{"formula": "intermetallic MgCoAu", "sg": "No. 38", "case": "at a pressure of 5 GPa", "xc": "PBE", "cell length a [Å]": 4.285, "unit-cell edge length b [Å]": 8.456, "c lattice constant [Å]": 4.974, "crystal density [g/cm³]": 10.33, "mean nearest-neighbour distance [Å]": 2.581, "minimum distance from Mg to its nearest neighbors [Å]": 2.650}
{"formula": "Ca2AuN (calcium gold nitride)", "sg": "No. 225", "case": "at a pressure of 5 GPa", "xc": "r²SCAN", "cell length a [Å]": 6.578, "crystal density [g/cm³]": 6.793, "mean nearest-neighbour distance [Å]": 2.849, "minimum distance from Ca to its nearest neighbors [Å]": 2.849, "first-shell Ca bond distance (max.) [Å]": 2.849, "volumetric strain [%]": -6.006}
{"formula": "Si2GeN4", "sg": "No. 11", "case": "under biaxial strain of +1.2% in the (100) plane", "xc": "PBEsol", "cell length a [Å]": 7.709, "unit-cell edge length b [Å]": 3.000, "c lattice constant [Å]": 7.866, "crystal density [g/cm³]": 3.902, "mean nearest-neighbour distance [Å]": 1.756, "minimum distance from Si to its nearest neighbors [Å]": 1.733}
{"formula": "TaNb3P4", "sg": "P1", "xc": "PBE", "cell length a [Å]": 3.345, "unit-cell edge length b [Å]": 6.183, "c lattice constant [Å]": 6.676, "crystal density [g/cm³]": 7.595, "mean nearest-neighbour distance [Å]": 2.538}
{"formula": "Lu2Pt8GaSb (lutetium platinum gallium antimonide)", "sg": "No. 160", "xc": "PBEsol", "cell length a [Å]": 5.287, "c lattice constant [Å]": 26.19, "crystal density [g/cm³]": 16.52, "mean nearest-neighbour distance [Å]": 2.724}
{"formula": "RuCo2Si6 (ruthenium cobalt silicide)", "sg": "No. 164", "case": "uniaxial strain ε = -3% along [0001]", "xc": "PBEsol", "cell length a [Å]": 3.812, "c lattice constant [Å]": 9.365, "crystal density [g/cm³]": 5.459, "mean nearest-neighbour distance [Å]": 2.277, "minimum distance from Ru to its nearest neighbors [Å]": 2.409, "first-shell Ru bond distance (max.) [Å]": 2.466}
{"formula": "Ti2SSe2Te", "sg": "No. 156", "case": "under biaxial strain of +1.5% in the (0001) plane", "xc": "rev-vdW-DF2", "cell length a [Å]": 3.535, "c lattice constant [Å]": 12.83, "crystal density [g/cm³]": 4.946, "mean nearest-neighbour distance [Å]": 2.574, "minimum distance from Te to its nearest neighbors [Å]": 2.816, "first-shell Te bond distance (max.) [Å]": 2.816}
{"formula": "Rb4FeSbCl12", "sg": "P4/mmm", "case": "-2% biaxial strain in the (001) plane", "xc": "PBE", "cell length a [Å]": 7.116, "c lattice constant [Å]": 10.86, "crystal density [g/cm³]": 2.854, "mean nearest-neighbour distance [Å]": 2.632, "minimum distance from Cl to its nearest neighbors [Å]": 2.401, "first-shell Cl bond distance (max.) [Å]": 2.441}
{"formula": "Y2Re4SiGeC2", "sg": "No. 38", "xc": "PBE", "cell length a [Å]": 7.376, "unit-cell edge length b [Å]": 3.968, "c lattice constant [Å]": 10.89, "crystal density [g/cm³]": 10.91, "mean nearest-neighbour distance [Å]": 2.212, "minimum distance from Y to its nearest neighbors [Å]": 2.740}
{"formula": "Cd2ZnS3 (cadmium zinc sulfide)", "sg": "No. 119", "case": "under biaxial strain of -1.5% in the (001) plane", "xc": "PBE", "cell length a [Å]": 3.991, "c lattice constant [Å]": 17.76, "crystal density [g/cm³]": 4.535, "mean nearest-neighbour distance [Å]": 2.459, "minimum distance from Cd to its nearest neighbors [Å]": 2.539, "first-shell Cd bond distance (max.) [Å]": 2.543}
{"formula": "Bi2Te3 (bismuth telluride)", "sg": "No. 166", "xc": "PBE+D3(BJ)", "cell length a [Å]": 4.384, "c lattice constant [Å]": 30.12, "crystal density [g/cm³]": 7.958, "mean nearest-neighbour distance [Å]": 3.102, "minimum distance from Bi to its nearest neighbors [Å]": 3.068, "first-shell Bi bond distance (max.) [Å]": 3.238, "experimental value": "a = 4.383, c = 30.487 Å (293 K, maximum-melting composition, slightly Bi-rich), density 7.859 g/cm³ (hexagonal, 298 K)"}
{"formula": "intermetallic WRuIrCo", "sg": "No. 47", "case": "uniaxial strain ε = +0.75% along [100]", "xc": "PBEsol", "cell length a [Å]": 3.738, "unit-cell edge length b [Å]": 3.726, "c lattice constant [Å]": 3.807, "crystal density [g/cm³]": 16.79, "mean nearest-neighbour distance [Å]": 2.639, "minimum distance from Ir to its nearest neighbors [Å]": 2.639}
{"formula": "Pb2SSe", "sg": "No. 129", "case": "under biaxial strain of -1.5% in the (001) plane", "xc": "r²SCAN", "cell length a [Å]": 4.234, "c lattice constant [Å]": 12.21, "crystal density [g/cm³]": 7.969, "mean nearest-neighbour distance [Å]": 2.978, "minimum distance from S to its nearest neighbors [Å]": 2.962, "first-shell S bond distance (max.) [Å]": 3.027}
{"formula": "Sr4ScNbO8 (strontium scandium niobium oxide)", "sg": "No. 12", "case": "uniaxial strain ε = -0.5% along [010]", "xc": "PBE", "cell length a [Å]": 13.42, "unit-cell edge length b [Å]": 4.027, "c lattice constant [Å]": 8.124, "crystal density [g/cm³]": 4.893, "mean nearest-neighbour distance [Å]": 2.146, "minimum distance from Sr to its nearest neighbors [Å]": 2.401}
{"formula": "GaAlCO", "sg": "No. 156", "case": "uniaxial strain ε = +1.2% along [0001]", "xc": "PBEsol", "cell length a [Å]": 3.272, "c lattice constant [Å]": 5.085, "crystal density [g/cm³]": 4.392, "mean nearest-neighbour distance [Å]": 1.939, "minimum distance from C to its nearest neighbors [Å]": 1.925, "first-shell C bond distance (max.) [Å]": 1.943}
{"formula": "SrAg4PbO4 (strontium silver lead oxide)", "sg": "No. 5", "xc": "PBE", "cell length a [Å]": 8.927, "unit-cell edge length b [Å]": 8.989, "c lattice constant [Å]": 6.412, "crystal density [g/cm³]": 6.870, "mean nearest-neighbour distance [Å]": 2.139, "conventional unit-cell parameter β [deg]": 132.1}